Simulation summary

β-Si3N4(0001) with 6.0 Si-H and 6.0 NH per nm², etch step (*N)2(*NH)SiH + HF(g) → (*N)2SiHF···*NH2 (HF adding across the Si-N back bond (to *NH)), 1.50 nm² cell
functional: HSE06-D3(BJ)//r2SCAN+rVV10
remark: r2SCAN+rVV10 missed its lab check on barriers
activation barrier (from the adsorbed state): 1.15 eV
transition-state energy (relative to the separated reactants): 0.69 eV
reverse barrier: 0.61 eV

hydroxylated α-cristobalite SiO2(101) with 4.9 single silanols per nm², reaction CoCp(CO)2 → Co(C5H5)(CO)* + CO (neutral ligand's displacement), slab model with a 1.63 nm² lateral cell
functional: rev-vdW-DF2//r2SCAN+rVV10
remark: not checked against measurements
activation barrier (from the adsorbed state): 1.90 eV
transition-state energy (relative to the separated reactants): 1.21 eV
reverse barrier (from the adsorbed products): 0.01 eV
overall barrier (largest rise from any state to a later one, desorption included): 2.21 eV

Ge(111) terminated by one H atom per outermost Ge atom, reaction Ge-H* + TiCl4 → Ge-TiCl3* + HCl (ligand exchange on a hydrogen-ended surface), slab model with a 1.25 nm² lateral cell
functional: HSE06-D3(BJ)//r2SCAN+rVV10 with a ωB97M-V cluster correction
remark: not checked against measurements
activation barrier (from the adsorbed state): 1.80 eV
transition-state energy (relative to the separated reactants): 1.36 eV
reverse barrier (from the adsorbed products): 0.97 eV
overall barrier (largest rise from any state to a later one, desorption included): 1.80 eV

silicon (001)-2x1 passivated with chlorine except at the sites involved, reaction Si2Cl6(g) → Si2Cl5* + Cl* (dissociative adsorption) at the two atoms of one dimer (bare Si and bare Si), simulation box cross-sectional area: 2.36 nm2
functional: RPBE//r2SCAN+rVV10
remark: r2SCAN+rVV10 missed its lab check on barriers
activation barrier (from the adsorbed state): 0.66 eV
transition-state energy (relative to the separated reactants): 1.12 eV
reverse barrier: 1.28 eV
overall barrier (largest rise from any state to a later one): 1.12 eV

clean GaAs(110), reaction H2S → SH* + H* (dissociative adsorption), slab model with a 1.35 nm² lateral cell
functional: r2SCAN+rVV10
remark: this method missed its lab check on barriers
activation barrier (from the adsorbed state): 0.98 eV
transition-state energy (relative to the separated reactants): 0.12 eV
reverse barrier: 1.07 eV

hydroxylated m-HfO2(-111) with 2.3 terminal and 2.3 bridging OH groups per nm², reaction O-H* + InMe3 → O-InMe2* + CH4 (first ligand exchange), slab model with a 1.31 nm² lateral cell
functional: rev-vdW-DF2//r2SCAN+rVV10
remark: r2SCAN+rVV10 missed its lab check on barriers
activation barrier (from the adsorbed state): 0.66 eV
transition-state energy (relative to the separated reactants): -0.32 eV
reverse barrier (from the adsorbed products): 1.44 eV
overall barrier (largest rise from any state to a later one, desorption included): 0.66 eV

Si0.5Ge0.5(100)-(2×1), with one F on each dimer atom, etch step F2(g) → F (on a further Si and a further Ge) + F (on the site's own Ge), with the surface's Si-Ge parted (the first reaction of F2 near the Ge-Ge back bond of (*Ge)GeF3; once the site has reacted with 2 F2), periodic surface cell, 1.22 nm² in area
functional: RPBE//r2SCAN+rVV10
remark: r2SCAN+rVV10 missed its lab check on barriers; a lower path may exist; another bond may react more easily; one random arrangement of the alloy; the saddle may be that of another motion
activation barrier (from the adsorbed state): 0.09 eV
transition-state energy (relative to the separated reactants): 0.25 eV
reverse barrier: 5.28 eV
overall barrier (largest rise from any state to a later one): 0.25 eV

bare monoclinic ZrO2(-111), reaction AlMe2(OiPr) → AlMe(OiPr)* + Me* (dissociative adsorption), 1.33 nm² cell
functional: HSE06-D3(BJ)//r2SCAN+rVV10
remark: r2SCAN+rVV10 missed its lab check on barriers
activation barrier (from the adsorbed state): 0.61 eV
transition-state energy (relative to the separated reactants): -2.86 eV
reverse barrier: 0.34 eV